First-principles data

| Crystal | Case | Functional | Remark | Result |
|---|---|---|---|---|
| clean ruthenium (0001) surface | reaction Cl* + SiMe3* → SiMe3Cl (ligand's removal by a reducing agent's fragment; following SiMe3Cl → SiMe3* + Cl*; the grafted Si is bonded to three Ru of the surface), cell cross-section 1.01 nm² parallel to the surface | r2SCAN+rVV10 | not checked against measurements | reaction energy to the separated products 2.32 eV; reaction energy ΔE before by-product desorption, products adsorbed 1.46 eV; desorption energy of the gaseous product 0.86 eV |
| α-cristobalite SiO2(101) with 4.9 × 10¹⁴ F atoms per cm² | etch step (*O)3SiF + CF3(g) → (*O)2SiF• + *OCF3 (CF3• breaking the Si-O back bond, from the O side), simulation cell with a 1.63 nm² cross-section parallel to the surface | ωB97M-V//r2SCAN+rVV10 with a CCSD(T) cluster correction | not checked against measurements; other bonds change too | energy of the product relative to the separated reactants 0.62 eV |
| decomposition of surface-bound CH2CH2OH to surface-bound CH2CHOH and hydrogen adatom on W(110) | - | optB88-vdW//rev-vdW-DF2 | not checked against measurements | reaction energy with each species adsorbed separately -0.48 eV |
| splitting of surface-bound AlBr into adsorbed aluminum and bromine atoms on Mo(321) | - | optB88-vdW//rev-vdW-DF2 | this method puts whole depositions too far uphill | reaction energy with each species adsorbed separately -0.45 eV |
| AlF2* → AlF* + F* on Al/Ir-terminated IrAl(110) | - | rev-vdW-DF2 | this method puts whole depositions too far uphill | reaction energy with each species adsorbed separately 0.85 eV |
| reaction Hdmap* → dmap* + H* on Al/Ni-terminated NiAl(110) | Hdmap: 1-dimethylamino-2-propanol, dmap: 1-dimethylamino-2-propoxide | optB88-vdW//rev-vdW-DF2 | not checked against measurements | reaction energy with each species adsorbed separately -0.78 eV |
| MoO* dissociation to Mo* and O* on the Si-terminated (112) surface of tetragonal MoSi2 | - | rev-vdW-DF2 | this method puts whole depositions too far uphill | reaction energy with each species adsorbed separately 0.44 eV |
| CH3N* → CH2N* + H* on Al/Sc-terminated Al3Sc(111) | - | r2SCAN+rVV10//rev-vdW-DF2 | not checked against measurements | reaction energy with each species adsorbed separately 0.74 eV |